Simulation summary

With r²SCAN, we obtain for Zn9Cu2Sr3 (space group Immm) a colour CIELAB (L*) of 84, a colour CIELAB (a*) of -1, a colour CIELAB (b*) of 6 and a colour CIELAB (C*) of 6.
Calculations on Pt2CuGe4 (space group R-3m) with r²SCAN yield a colour CIELAB (L*) of 81, a colour CIELAB (a*) of 6, a colour CIELAB (b*) of -1 and a colour CIELAB (C*) of 6.
Calculations on Li2PdSb (space group F-43m) with r²SCAN yield a colour CIELAB (L*) of 49, a colour CIELAB (a*) of 60, a colour CIELAB (b*) of -3 and a colour CIELAB (C*) of 60.
With r2SCAN+rVV10, we obtain for Ba6RhAu (space group C2/m) a colour CIELAB (L*) of 75, a colour CIELAB (a*) of 4, a colour CIELAB (b*) of 2 and a colour CIELAB (C*) of 5.